Ga₅AlN₅P [R3], Si_Ga defect (site 2 of 3), site fraction 1/10 by DFT (PBEsol) -> lattice constant a 5.687 Å, lattice constant c 16.04 Å, mean distance from the doped site to its 4 nearest neighbours 1.883 Å, change in volume per atom -0.060 %
orthorhombic PdSe₂, V_Pd× defect, periodic cell with 24 atoms by r2SCAN meta-GGA -> density of states within about 0.4 eV of the Fermi level 0.575 states/eV per atom